Computed values

At the RPBE level, a single In adatom at an A step (with a square microfacet) of Re(0001) (remark: the same calculation in r2SCAN+rVV10 missed its lab check on metal adatoms) shows an adsorption energy of the adatom attached to the step from the lower terrace, free-atom reference (negative = bound) of -3.053 eV.